First-principles data

Within HSEsol, Cd5SSe3Te [R3m] (remark: without LO-TO splitting) is found to have a highest optical phonon frequency at Γ of 286 cm-1.
Within DFT (PBEsol), Rb2PdF3Cl [Amm2] (on the lattice of K2PdF3Cl) (remark: without LO-TO splitting) is found to have a highest optical phonon frequency at Γ of 526 cm-1.
CuAlCl4 [I-4] was studied in DFT (PBEsol) (remark: without LO-TO splitting), where its highest optical phonon frequency at Γ equals 468 cm-1.
Within r2SCAN meta-GGA, Ta2V [P4/nmm] (lattice parameters set to Ta2Mo values) (remark: without LO-TO splitting) is found to have a highest optical phonon frequency at Γ of 216 cm-1.
Within MACE-MPA-0 (machine-learned potential), HfTaN [Pmn21] (remark: without LO-TO splitting) is found to have a highest optical phonon frequency at Γ of 494 cm-1.
Within r2SCAN meta-GGA, TiAu2 [I4/mmm] (+0.8% uniaxial strain along [100]) (remark: without LO-TO splitting) is found to have a highest optical phonon frequency at Γ of 220 cm-1.
Within GFN1-xTB (tight binding), Ga5P2As2Sb [R3m] (remark: without LO-TO splitting) is found to have a highest optical phonon frequency at Γ of 331 cm-1.
InGa3P2Sb2 [Pm] was studied in r2SCAN meta-GGA (remark: without LO-TO splitting), where its highest optical phonon frequency at Γ equals 333 cm-1.